With one-shot HSE06 on r²SCAN+rVV10 orbitals and geometries, we obtain for a free-standing HfO2 slab (parent phase: monoclinic P21/c, orientation: (-111), cation layers: 6) (bare, doped with 1 Al for Hf and 1 F for O per 44 Å² cell, dopants in the middle layers) (remark: not checked against measurements) a solution energy (taking up corundum and HF and giving off monoclinic HfO2 and H2O) of 0.575 eV per Al.